DFT results

Crystal & Symmetry & Functional & Remark & SnTe–SnS mixing energy (Fm-3m endmembers as reference) [meV/atom] \\
\hline
ordered SnTe0.25S0.75 & Pm-3m, cubic & LDA (VWN) & doubtful: it includes the strain energy of another functional's geometry & 74.51 \\